Q: What does PBEsol+DMFT give for Mg substituting for V in VIr3 [Pm-3m] (25% Mg)?
A: The maximum PM-phase persistent d-shell moment is 0.122 Bohr magnetons and the max. instantaneous d moment is 1.814 Bohr magnetons.

Task: estimate the PBEsol+DMFT result for Mn6GeSi [Pm-3] (remark: doubtful: the result may owe much to the strain of another method's geometry).
Answer: maximum PM-phase persistent d-shell moment 1.275 Bohr magnetons, max. instantaneous d moment 2.344 Bohr magnetons and quasiparticle mass enhancement 2.731

Task: estimate the PBEsol+DMFT result for the (0001) surface of Nb3C2 [R-3c] (7.5 Å film).
Answer: maximum PM-phase persistent d-shell moment 0.172 Bohr magnetons, max. instantaneous d moment 1.699 Bohr magnetons and quasiparticle mass enhancement 1.152

Task: estimate the PBEsol+DMFT result for the Ta-Mn-Al compound Ta4Mn5Al [P4/mmm].
Answer: maximum PM-phase persistent d-shell moment 0.904 Bohr magnetons and max. instantaneous d moment 2.086 Bohr magnetons